Simulation summary

Task: estimate the r2SCAN+rVV10 result for a 6-layer WS₂ stack with AbA CaC AbA BcB CaC AbA stacking (sites lettered from the bottom, anions in capitals) (remark: not checked against measurements).
Answer: fraction of the CBM state localized on layer 5 from the bottom 3 % and fraction of the CBM state localized on layer 6 from the bottom 0.00 %

Task: estimate the rev-vdW-DF2 with spin-orbit coupling result for 6-layer MoS₂ stacked AbA BcB CaC BcB AbA BcB from bottom to top (sites lettered from the bottom, anions in capitals) (remark: not checked against measurements).
Answer: fraction of the CBM state localized on layer 5 from the bottom 34 % and fraction of the CBM state localized on layer 6 from the bottom 11 %